First-principles data

DFT-r2SCAN predicts that intermetallic Ca₂ZnIn₃ (No. 25) has a PDOS(EF) of calcium 3d orbitals per eV per atom of Ca of 0.42, a PDOS(EF) of zinc 3d orbitals per eV per atom of Zn of 0.007, a PDOS(EF) of indium 5s orbitals per eV per atom of In of 0.035 and a PDOS(EF) of indium 5p orbitals per eV per atom of In of 0.34. DFT-r2SCAN predicts that intermetallic Ca₈GaSn₂ (No. 12) has a PDOS(EF) of calcium 3d orbitals per eV per atom of Ca of 0.39, a PDOS(EF) of gallium 4s orbitals per eV per atom of Ga of 0.026, a PDOS(EF) of gallium 4p orbitals per eV per atom of Ga of 0.24, a PDOS(EF) of tin 5s orbitals per eV per atom of Sn of 0.014 and a PDOS(EF) of tin 5p orbitals per eV per atom of Sn of 0.13.